{"formula": "gas-phase reaction AsH2(NH2) → AsH + NH3", "xc": "r2SCAN-D4//PBE0-D3(BJ)", "remark": "not checked against measurements; the products need a change of spin", "enthalpy of activation at 298 K (one step) [kJ/mol]": 185.6}
{"formula": "gas-phase reaction Al(CH3CH(CH3)O)(CH3)2 + Si(OH)(CH3)(OSiH3)2 → Al(OSi(CH3)(OSiH3)2)(CH3CH(CH3)O)(CH3) + CH4", "case": "second reactant: a molecular model of a silanol beside a methyl; surface modeled: a low-k organosilicate", "xc": "PBE0-D3(BJ)//ωB97X-D3(BJ)", "remark": "not checked against measurements", "singlet TS enthalpy relative to isolated reactants (T = 298 K) [kJ/mol]": -49.6}
{"formula": "the gas-phase reaction Hf(CH3)2Cp2 + cyclo[CH2SiH2CH2SiH2] → Hf(CH2SiH2CH2SiH2CH3)(CH3)Cp2", "case": "second reactant: a molecular model of a carbosilane ring of two Si; surface modeled: a low-k organosilicate", "xc": "PW6B95-D3(BJ)//ωB97X-D3(BJ)", "remark": "not checked against measurements; another of the model's groups binds in the highest saddle, which may lie too low", "singlet TS enthalpy relative to isolated reactants (T = 298 K) [kJ/mol]": 126.4}
{"formula": "gas-phase reaction BiH2(OiPr) → BiH3 + Me2CO", "xc": "PBE0-D3(BJ)", "remark": "not checked against measurements", "enthalpy of activation at 298 K (one step) [kJ/mol]": 183.6, "ΔS‡ (298 K, 1 bar), one step [J/(mol K)]": -6}